Simulation summary

rev-vdW-DF2 run on bond scission of adsorbed SiH3SiH2SiH2 that gives SiH2SiH2* and SiH3* on Si-terminated C54-type TiSi2(111) finished: d(Si–Si) at the saddle point for the bond being cleaved = 2.59 Å, rigid-slab imaginary frequency at the first-order saddle point, given as a positive number = 95 cm^-1, net adsorbate charge at the transition state from Bader analysis = -0.71 e, ZPVE correction to the forward barrier height = 0.00 eV
rev-vdW-DF2 run on SiH3SiH2* → SiH3* + SiH2* on Si-terminated tetragonal MoSi2(112) finished: d(Si–Si) at the saddle point for the bond being cleaved = 2.40 Å, rigid-slab imaginary frequency at the first-order saddle point, given as a positive number = 85 cm^-1, net adsorbate charge at the transition state from Bader analysis = 0.01 e, ZPVE correction to the forward barrier height = -0.02 eV